First-principles data

Br6 Li1 Mo1 in C2/m, No. 12 / r²SCAN+U+rVV10 / mean Bader basin volume (Li): 3.8 Å³ / mean Bader basin volume (Mo): 13.0 Å³ / mean Bader basin volume (Br): 33.9 Å³
H1 K1 Na2 O2 in I4mm, No. 107 / r²SCAN / mean Bader basin volume (K): 20.6 Å³ / mean Bader basin volume (Na): 8.4 Å³ / mean Bader basin volume (O): 20.1 Å³ / mean Bader basin volume (H): 1.7 Å³
Mn4Co3Ni in I4/mmm / r²SCAN / mean Bader basin volume (Mn): 10.7 Å³ / mean Bader basin volume (Co): 12.6 Å³ / mean Bader basin volume (Ni): 13.0 Å³
Y2ScAuO in P4/mmm / r²SCAN / mean Bader basin volume (Y): 15.9 Å³ / mean Bader basin volume (Sc): 12.9 Å³ / mean Bader basin volume (Au): 39.8 Å³ / mean Bader basin volume (O): 12.2 Å³